| Compound | Symmetry | Case | Method | Remark | Result | experiment |
|---|---|---|---|---|---|---|
| tetragonal ZnCa₄Ba | P4/mmm | neutral B interstitial defect, 24-atom cell, from the pure elements | HSE06 | doubtful: it includes the strain energy of another functional's geometry | formation energy 1.2 eV | - |
| NiAs-type MgSe | - | - | r²SCAN | - | formation energy -1.4 eV per atom | MgSe (phase not stated): formation enthalpy -272.9 kJ/mol |
| tetragonal In₂Ni₉Sb | P4/mmm | neutral Ni-site vacancy (site 4 of 4), 48-atom cell | SOGGA | doubtful: the run may have ended in a false, metastable or unconverged electronic or spin state | net spin moment of the cell 0.013 μB; largest spin moment on one atom 0.001 μB | - |
| tetragonal CdK₂GeS₄ | I-42m | - | LDA | doubtful: it includes the strain energy of another functional's geometry | formation energy -0.9 eV per atom | - |
| orthorhombic ordered FeGa₀.₂₅Al₀.₇₅ | Pmmm | Mn on the Fe site (next to 6 Al and 2 Ga), 1 in 16 | MACE-MPA-0 (machine-learned potential) | - | substitution energy 0.0 eV | - |
| monoclinic AlZnMg₃ | C2/m | (001) slab, 8.3 Å film | r²SCAN | - | mean distance to the nearest neighbour 2.770 Å; distance between the film's outermost nuclei 6.996 Å; shortest distance between two atoms 2.686 Å | - |
| Fe6Co5Ni | P-3m1 | (10-10) surface, 10.3 Å film | LDA | - | work function 4.2 eV | - |
| monoclinic Al₂InNAs₂ | Cm | S on the N site, 1 in 6 | r²SCAN+rVV10 | - | substitution energy -0.6 eV | - |
| tetragonal Ir₂Zr | I4₁/amd | (001) slab, 18.5 Å film | PET-OMat-S (machine-learned potential) | - | surface energy 2.2 J/m² | - |
| rhombohedral NiV₃Ta₂ | R-3m | Mo on the Ta site, 1 in 8 | BEEF-vdW | - | density of states within about 0.4 eV of the Fermi level 1.147 states/eV per atom | - |
| InBiSe2 | R3m | (11-20) surface, 8.4 Å film | r²SCAN | - | electron affinity 3.4 eV | - |
| trigonal HgGeSe | P3m1 | Cd on the Hg site, 1 in 9 | PBEsol | - | lattice constant a 3.844 Å; lattice constant c 5.405 Å; mean distance from the doped site to its 6 nearest neighbours 2.913 Å; change in volume per atom -0.581 % | - |
| hexagonal SnInAu | P6₃mc | Zn on the Au site, 1 in 8 | MS-B86bl | doubtful: it includes the strain energy of another functional's geometry | substitution energy 0.7 eV | - |
| monoclinic Ga₂Y₃Ge₂ | C2/m | - | PET-OMat-S (machine-learned potential) | - | formation energy -0.8 eV per atom | - |
| HfTe | P-6m2 | (11-20) surface, 9.2 Å film | HSEsol | - | theoretical band gap 0.0 eV | - |
| AuTi | - | (100) slab, about 14 Å thick, with Ag for the outermost Au | SOGGA | - | density of states within about 0.2 eV of the Fermi level 1.140 states/eV per atom; spin polarisation near the Fermi level 2.19 %; largest spin moment on one atom 0.837 μB | - |
| Pt3B | P6322 | S substituting for B, 1 in 6 | r²SCAN | doubtful | substitution energy 1.8 eV | - |
| triclinic ZrCu₂Rb₂S₄ | P-1 | Ra on the Rb site, 1 in 6 | r²SCAN+SOC | - | theoretical widest gap near the Fermi level 0.256 eV; theoretical gap between filled and empty levels 0.000 eV | - |
| wurtz-kesterite SnCoLi₂S₄ | - | Na on the Li site (site 2 of 2), 1 in 8 | r²SCAN+rVV10 | - | theoretical widest gap near the Fermi level 1.443 eV; theoretical gap between filled and empty levels 1.443 eV | undoped SnCoLi2S4 (monoclinic, Pc): band gap 2.42 eV |
| β-SrCN2 | R-3m | (11-20) surface, 5.9 Å film | r²SCAN+rVV10 | - | electron affinity 1.3 eV | - |
| monoclinic Mo₅V₃N₈ | P2/m | neutral N-site vacancy (site 2 of 4), 32-atom cell, from the pure elements | r²SCAN | - | formation energy 2.4 eV | - |
| hexagonal Y₅Ge₃ | P6₃/mcm | Ca on the Y site (8-fold site), 1 in 20 | N12 | doubtful: it includes the strain energy of another functional's geometry | substitution energy 0.7 eV | - |
| tetragonal Ga₂Zn₂Y | I4/mmm | (100) slab, 12.1 Å film | LDA | - | density of states within about 0.2 eV of the Fermi level 0.383 states/eV per atom | - |
| monoclinic GaInNAs | Cm | (010) slab, 3.7 Å film | PBEsol | - | theoretical smallest direct gap 1.588 eV | - |